Calculated properties

We ran r²SCAN+rVV10 on AlCl3 adsorbed on Ru(0001), with a full layer of H in fcc hollows (coverage 0.99 per nm², intact) and found that its adsorbate net charge from Bader analysis is -0.01 e and its ΔΦ$_{ads}$ is 1.21 eV. We ran HSE06 ΔSCF on r²SCAN geometries on an In atom (neighbours O at 2.05, 2.09 and 2.09 Å; H at 1.85 and 2.01 Å; nearest metal In at 3.36 Å; 1.66 Å from the defect) at an O vacancy holding two H (charge 0; as two H on metals; the missing O was bonded to 3 In; nearest metals In at 1.7 Å, In at 2.3 Å, In at 2.3 Å, In at 3.1 Å and In at 3.6 Å) in amorphous phase of In-Ga-Zn-O with 10:1:1 cation stoichiometry (remark: not checked against measurements; a learned potential made the glass) and found that its XPS chemical shift ΔE$_{b}$ of the In 3d level relative to its mean in the defect-free film is 0.34 eV. We ran r2SCAN on molybdenum on the ruthenium site ($\mathrm{Mo_{Ru}}$) in RuTi (Pm$\bar{3}$m) and found that its Mo Bader charge is -0.85 e, its magnetic moment on the Mo atom is 0.0 Bohr magnetons, its V$_{rel}$ is 2.3 Å^3, its d$_{min}$(Mo-Ti) is 2.65 angstrom and its d$_{min}$(Mo-Ru) is 3.09 angstrom. When cyclo[CCCH(O)CHCHCH] adsorbed on Mo(321) is calculated with rev-vdW-DF2, the d(O_ads–Mo_surf), shortest is 2.07 angstrom, the d(C_ads–Mo_surf), shortest is 2.22 angstrom, the intra-adsorbate O–C bond length is 1.45 angstrom and the maximum C-C bond length within the adsorbate is 1.56 angstrom. When an isolated pair of neutral Mo and Ba atoms (lowest electronic state found, spin-unrestricted) is calculated with scalar-relativistic CCSD(T) (remark: unlike r2SCAN's), the twice the total spin projection (2S_z) at 1.2 Å is 0.00, the twice the total spin projection (2S_z) at 1.5 Å is 2, the twice the total spin projection (2S_z) at 1.6 Å is 2 and the twice the total spin projection (2S_z) at 1.8 Å is 2. We ran r2SCAN on Al,Y-codoped t-Hf$_{0.5}$Zr$_{0.5}$O$_{2}$ (P42/nmc) with 6.25% Al and 6.25% Y on the cation sublattice and 3.12% of O sites vacant for charge compensation (zero stress, one Hf$_{14}$Zr$_{14}$Al$_{2}$Y$_{2}$O$_{62}$ special quasirandom structure (SQS)) (remark: not checked against measurements; the tetragonal cell is distorted, and is tetragonal only on average) and found that its shortest lattice parameter of the pseudocubic cell is 5.104 angstrom, its intermediate pseudo-cubic cell parameter is 5.110 angstrom and its largest of the three pseudocubic cell lengths is 5.161 angstrom. We ran HSE06-D3//r²SCAN+rVV10 on SiH3(NMe2) adsorbed on bare Si(100), with buckled dimers (p(2×2)) (coverage 0.85 per nm², reacted: split into SiH3 (on Si) and C2H6N (on Si), 1 Si-N bond opened) (remark: the same calculation in r2SCAN+rVV10 missed its lab check; other products may be lower) and found that its reaction energy for chemisorption from the gas, with reaction at the surface (negative = exothermic) is -2.62 eV. When H$_{3}$PO$_{4}$-mediated hydrolytic cleavage of the Si–Si bond of the silicon model cluster SiH(SiH$_{3}$)$_{2}$-SiH$_{3}$ in water (3 additional explicit water molecules, 1 M etchant, associative mechanism) is calculated with PBE0-D3(BJ)/SMD//B3LYP-D4 (remark: this method missed its lab check; the change with temperature is unreliable), the log10 k (Eyring, per bond, k in s⁻¹, 80 °C, 1 M etchant) is -12.7 and the log10 k (Eyring, per bond, k in s⁻¹, 160 °C, 1 M etchant) is -9.8. We ran HSE06 (partly with r²SCAN force constants) + T-matrix and Boltzmann transport on oxygen on the arsenic site ($\mathrm{O_{As}}$) in cubic BAs (net charge -1, 2 unpaired e⁻, O relaxes away from the ideal site, 1E20 defects/cc, no scattering by free electrons or holes) (remark: the same calculation in r2SCAN missed its lab check on dopants that give free carriers; leaves out scattering by the defect's spin or reorientation; from a small supercell, whose images affect the defect strongly) and found that its reduction in lattice thermal conductivity at 300 K is 93 % and its defect-induced thermal resistivity at 300 K is 7.7 m K/kW. When an interstitial platinum atom ($\mathrm{Pt_{i}}$) in monoclinic ZrO$_{2}$ is calculated with r2SCAN (remark: the spin is unsure; a lower state may be missing), the number of unpaired electrons in the +3 charge state is 1, the number of unpaired electrons in the +2 charge state is 0.0, the number of unpaired electrons in the 0 charge state is 0.0 and the local magnetic moment on the Pt atom in charge state +3, within its PAW sphere is 0.45 Bohr magnetons. When the reaction SiH2Cl2(g) → SiH2Cl* + Cl* (dissociative adsorption; SiH2Cl goes to the Ge atom and Cl to the Si atom) at the two atoms of one dimer (bare Si and bare Ge) on otherwise H-covered Si0.75Ge0.25(001)-2×1, strained to the lattice of Si (−1.0%) (2.36 nm² cell) is calculated with RPBE//r²SCAN+rVV10 (remark: r2SCAN+rVV10 missed its lab check on barriers; a barrierless path may exist; one random arrangement of the alloy), the E$_{a}$ from the adsorbed state is 0.21 eV, the transition state energy with respect to the isolated reactants is 0.35 eV, the reverse activation barrier E$_{a}$(rev) is 1.63 eV and the effective energy barrier (largest climb from any state to any later state on the path) is 0.35 eV. We ran HSE06-D3(BJ)//r²SCAN+rVV10 on the etch step (*O)SiF3 + FNO(g) → *ONO + SiF4(g) (FNO breaking the last Si-O back bond; once the site has reacted with 1 HF) on a-SiO$_{2}$ with 4.1 F atoms/nm² (reacting Si initially has nearest neighbors F at 1.56, 1.57 and 1.57 Å and O at 1.61 Å and loses its bond to the one at 1.61 Å, 1.45 nm² cell) (remark: r2SCAN+rVV10 missed its lab check on barriers; a lower path may exist; one patch of a glass that a learned potential made; one site of one small amorphous model; the surface is metastable, as it has a lower form) and found that its E$_{a}$ (from the adsorbed state) is 0.53 eV, its barrier height relative to the separated reactants is 0.39 eV and its reverse barrier height measured from the adsorbed product state is 0.64 eV.